Calculations on cubic InTe(100) grown on cubic RuSi(100) with r2SCAN+rVV10 (remark: this method failed a lab check: work of separation) yield an interfacial work of separation of 1.61 J/m2. Calculations on orthorhombic Cu$_{2}$SnTe$_{3}$(121) grown on monoclinic Ta$_{2}$O$_{5}$(100) with r2SCAN+rVV10 (remark: this method failed a lab check: work of separation) yield an interfacial work of separation of 0.43 J/m2. With r2SCAN+rVV10 with HSE06 band edges, we obtain for the monoclinic AlGa$_{3}$N$_{4}$(010) [wurtzite (11-20)]/trigonal SrSb$_{2}$O$_{6}$(10$\bar{1}$2) heterojunction a valence band step from SrSb$_{2}$O$_{6}$ to AlGa$_{3}$N$_{4}$ of 2.80 eV and a conduction band step from SrSb$_{2}$O$_{6}$ to AlGa$_{3}$N$_{4}$ of 1.68 eV. Calculations on the orthorhombic Ba$_{2}$ZnBi$_{2}$(110)/trigonal Nd$_{2}$O$_{2}$S(0001) heterojunction with r2SCAN+rVV10 with HSE06 band edges (remark: 4f levels left out) yield a valence band step from Nd$_{2}$O$_{2}$S to Ba$_{2}$ZnBi$_{2}$ of 3.25 eV and a conduction band step from Nd$_{2}$O$_{2}$S to Ba$_{2}$ZnBi$_{2}$ of -0.61 eV. Calculations on cubic Ag$_{2}$MoO$_{4}$(111) grown on rhombohedral YOF(0001) with r2SCAN+rVV10 yield an interfacial work of separation of 0.57 J/m2, a shortest nearest-neighbor distance across the interface of 2.45 Å and an interface dipole potential of 0.01 eV. Calculations on the orthorhombic AgCuS(010)/cubic C(100) heterojunction with r2SCAN+rVV10 with HSE06 band edges yield a valence band step from C to AgCuS of 0.47 eV and a conduction band step from C to AgCuS of -3.71 eV. Calculations on the tetragonal zirconia-type HfO$_{2}$(001)–In(101) interface with r2SCAN+rVV10 with HSE06 band edges yield an n-type SBH of 1.32 eV. With r2SCAN with HSE06 band edges, we obtain for crystalline TaZrC2 on amorphous HfSiO4 with 7 O/nm² between them (remark: a learned potential made the glass; doubtful) a p-type SBH of 4.733 eV. Calculations on a bilayer with PtSeS on top of WTeSe with r2SCAN+rVV10 with HSE06 band edges (remark: this method failed a lab check: barrier for holes) yield a valence band step from PtSeS to WTeSe of 1.238 eV. Calculations on P213 FeSi(110) on Pnma Sb2S3(100) with r2SCAN+rVV10 yield an interfacial work of separation of 1.46 J/m2, a shortest nearest-neighbor distance across the interface of 2.07 Å and an interface dipole potential of 0.68 eV. With r2SCAN with HSE06 band edges, we obtain for ErH2 on CdZnTe2(110) (remark: this method failed its lab check; 4f levels left out) an n-type SBH of 0.25 eV and a p-type SBH of 1.23 eV. Calculations on the cubic CuBr(100)/tetragonal AlGaAs$_{2}$(001) [zincblende (100)] heterojunction, lattice match 4 with r2SCAN+rVV10 with HSE06 band edges (remark: not checked against measurements) yield a valence band step from AlGaAs$_{2}$ to CuBr of -0.04 eV and a conduction band step from AlGaAs$_{2}$ to CuBr of 0.40 eV.